Ta9O25As in I-4 by an optimally tuned hybrid (PBE-based, with a spin-orbit correction) → theoretical excess of the least direct gap over the band gap, by the optimally tuned hybrid 0.03 eV
Sc4AsSe3 in I4/mmm by r2SCAN → bulk modulus 88 GPa
SnAl2MgN4 in Pmn21 by r2SCAN → net moment 0.00 μB per atom
WBi14O24 in P1, Cl at an interstitial site by the study of a defect (r2SCAN, against HSE06's band edges) → defect's formation energy in mid-gap, under the growth that favours it 0.67 eV, mid-gap cost of interstitial Cl from its element -1.08 eV